DFT results

We ran GGA-PBEsol on PuIn2 (space group Cmmm) (+0.75% biaxial strain in the (100) plane) (remark: not the ground state) and found that its net spin moment is 0.0 μB/atom.
We ran GGA-PBEsol on Cr2ZrTi2CP4 (space group Imm2) and found that its net spin moment is 0.3 μB/atom.
When CaSb2RuO6 (space group R3) is calculated with GGA-PBEsol, the net spin moment is 0.2 μB/atom.
When FeRuPtAu5 (space group Pmm2) is calculated with HSE, the net spin moment is 0.8 μB/atom.
We ran r²SCAN on B19 TiAu (space group Pmma) (at 10 GPa) (remark: doubtful) and found that its net spin moment is 0.5 μB/atom.
We ran AM05 on ZnRhF6 (space group R-3) and found that its net spin moment is 0.1 μB/atom.
We ran GGA-PBEsol on Co4Ni5In (space group P4/mmm) and found that its net spin moment is 1.0 μB/atom.
When Mn3Mg3Se2Te4 (space group Cm) is calculated with r²SCAN, the net spin moment is 1.2 μB/atom.
When LuVO3 (space group Pnma) (at 10 GPa) is calculated with GGA-PBEsol, the net spin moment is 0.4 μB/atom.
We ran GGA-PBEsol on UCo2Si2 (space group P4/nmm) and found that its net spin moment is 0.1 μB/atom.
When Sc4TaNbCo6 (space group I4/mmm) is calculated with PBEsol+SOC, the net spin moment is 0.3 μB/atom.
When W3Cr3C2N4 (space group P3m1) is calculated with GGA-PBEsol, the net spin moment is 0.4 μB/atom.
When Co2Pb3 (space group P-4c2) is calculated with GGA-PBEsol (remark: doubtful), the net spin moment is 0.3 μB/atom.
We ran LDA on C5H10N2NiO8 (space group P-1) (at 4 GPa) and found that its net spin moment is 0.1 μB/atom.
We ran GGA-PBEsol on Co3Si (space group Cmcm) and found that its net spin moment is 0.7 μB/atom.
We ran GGA-PBEsol on Ti3Ag3Au (space group Cmcm) (Cmcm order with 56% unlike pairs) and found that its net spin moment is 0.1 μB/atom.
When TiLiAu (space group I4mm) (on the lattice of TiPdAu) is calculated with r²SCAN, the net spin moment is 0.3 μB/atom.
We ran HLE17 on wolframite-type nickel molybdate (space group P2/c) (-3% biaxial strain in the (001) plane) and found that its net spin moment is 0.3 μB/atom.
We ran r²SCAN on Zr5PtFe4 (space group P4/mmm) (spins alternating (110) planes) and found that its net spin moment is 0.0 μB/atom.
We ran GGA-PBEsol on TaCo (space group P4/nmm) (on the lattice of TaRh) and found that its net spin moment is 0.3 μB/atom.
We ran GGA-PBEsol on Sn2CrTe2F2 (space group P-4m2) (+1.5% biaxial strain in the (001) plane) (remark: not the ground state) and found that its net spin moment is 0.0 μB/atom.
We ran WC on VMnFeIn (space group F-43m) (remark: doubtful) and found that its net spin moment is 0.2 μB/atom.
When BaVO3 (space group Pm-3m) (+3% uniaxial strain along [111], other dimensions held) is calculated with LAK (remark: doubtful), the net spin moment is 0.2 μB/atom.
When Co6BPb2 (space group P-62m) is calculated with BLYP, the net spin moment is 0.7 μB/atom.
We ran HSE on manganese selenate (space group Cmcm) (-1.5% biaxial strain in the (001) plane) and found that its net spin moment is 0.8 μB/atom.
When TaVPd4Ni2 (space group C222) is calculated with r²SCAN, the net spin moment is 0.1 μB/atom.
When C15 TaCo2 (space group Fd-3m) is calculated with HLE17, the net spin moment is 1.1 μB/atom.
We ran GGA-PBEsol on CoRuAs (space group F-43m) (remark: doubtful) and found that its net spin moment is 0.1 μB/atom.
When Mn2W3Sn (space group Cmmm) is calculated with PBEsol+SOC (remark: doubtful: the result may owe much to the strain of another method's geometry), the net spin moment is 0.4 μB/atom.
When Ni3Au4 (space group I4/mmm) (+2.4% uniaxial strain along [100], other dimensions held) is calculated with GGA-PBEsol, the net spin moment is 0.1 μB/atom.
We ran AM05+SOC on Co4N (space group Pm-3m) (+2% uniaxial strain along [001]) and found that its net spin moment is 1.2 μB/atom.
We ran MS1 on Ru2Ir9Co (space group P4/mmm) (+2.4% biaxial strain in the (001) plane) (remark: doubtful) and found that its net spin moment is 0.1 μB/atom.